First-principles data

formula & space group & case & functional & remark & heat of formation [eV atom⁻¹] \\
\hline
Al4 As1 Ga1 Sb4 & #44 & - & r²SCAN+rVV10 & - & -0.27 \\
Ru3 V2 Zr1 & #123 & - & mBEEF & doubtful: it includes the strain energy of another functional's geometry & -0.44 \\
Cu1 Fe1 O1 & #129 & 2D sheet, 1 layer thick & r²SCAN+rVV10 & not the ground state & -0.60 \\
SrRhAs & P213 & - & PBEsol & - & -0.87 \\
Bi1 La4 N1 P2 & #63 & - & MACE-MPA-0 (machine-learned potential) & - & -1.40 \\
Mg1 Ti1 & #129 & - & LDA & doubtful: it includes the strain energy of another functional's geometry & 0.04 \\
Zr2SbP & P63/mmc & - & BEEF-vdW & doubtful: it includes the strain energy of another functional's geometry & -1.11 \\
TiCrN & P4/nmm & - & HSE06 & doubtful: it includes the strain energy of another functional's geometry & -0.86 \\
Ba1 Ge1 Pd1 & #198 & - & r²SCAN+SOC & - & -0.82 \\
Au5 Ga2 Sn2 & #2 & - & PBEsol & - & -0.19 \\
As2 Cu1 Mg2 O8 & #2 & - & r2SCAN & - & -1.86 \\
Cu1 Sc1 Zr4 & #123 & - & PBEsol & - & -0.05 \\